First-principles data

According to DD-PBE0 on HSE06 geometries, C on O's site next to La on Hf's site in monoclinic HfO2 (P21/c) (charge -2, spin 1/2, on the O site with 4 Hf at a mean 2.20 Å, about C1 symmetry, nucleus: Hf with 6 O at 2.09 to 2.26 Å and 1 C at 2.20 Å, 2.2 Å from the atom with the most spin) (remark: the isotropic part lacks core polarization) has a Hf-177 isotropic HFCC of -21.6 MHz and an axial part (A∥ − A_iso)/2 of the ¹⁷⁷Hf hyperfine tensor of 0.85 MHz. According to HSE06, the Si_Hf-V_O complex in HfSiO4 (hafnium orthosilicate) (I41/amd) (charge +1, spin 1/2, about Cs symmetry, nucleus: Hf with 8 O at 2.10 to 2.28 Å, 3.65 Å from the atom with the most spin) (remark: this charge is never the stable one; the isotropic part lacks core polarization) has a Hf-177 isotropic HFCC of 30.0 MHz and an axial part (A∥ − A_iso)/2 of the ¹⁷⁷Hf hyperfine tensor of 2.25 MHz. According to PBEsol on HSE06 geometries, Hf on Al's site next to a vacancy of Al in alpha-Al2O3 (R-3c) (charge +2, spin 2, about C1 symmetry, nucleus: Hf with 6 O at 1.93 to 2.22 Å, part of the defect, 4.4 Å from the atom with the most spin) (remark: the ground state is unsure; the isotropic part lacks core polarization) has a Hf-177 isotropic HFCC of -0.17 MHz and an axial part (A∥ − A_iso)/2 of the ¹⁷⁷Hf hyperfine tensor of 0.22 MHz. At the DD-PBE0 on HSE06 geometries level, Al on Hf's site next to La on Zr's site in HfZrO4 (Pc) (polar orthorhombic phase, Hf and Zr in alternate (001) planes, charge -1, spin 1/2, about C1 symmetry, nucleus: Hf with 7 O at 2.02 to 2.35 Å, 3.65 Å from the atom with the most spin) (remark: this charge is never the stable one; the isotropic part lacks core polarization) shows a Hf-177 isotropic HFCC of -5.39 MHz and an axial part (A∥ − A_iso)/2 of the ¹⁷⁷Hf hyperfine tensor of 1.15 MHz.